Computed values

Si-O bond cleavage of Si(OH)2F-OH by aqueous HF together with HCl, reactants plus 3 explicit H2O, preformed etchant complex conc. 1 M, associative mechanism by PBE0-D3(BJ)/SMD//B3LYP-D4 (remark: this method missed its lab check) => Gibbs energy of the reactant complex relative to the separated reactants (25 °C) 10.6 kJ/mol, Gibbs energy of the first transition state relative to the separated reactants (Si-F forms and H transfer, 25 °C) 46.4 kJ/mol, Gibbs energy of the first intermediate relative to the separated reactants (adduct, 25 °C) 26.1 kJ/mol, Gibbs energy of the second intermediate relative to the separated reactants (adduct, 25 °C) 14.6 kJ/mol, Gibbs energy of the third transition state relative to the separated reactants (Si-O breaks, 25 °C) 19.8 kJ/mol, Gibbs energy of the product complex relative to the separated reactants (25 °C) -9.1 kJ/mol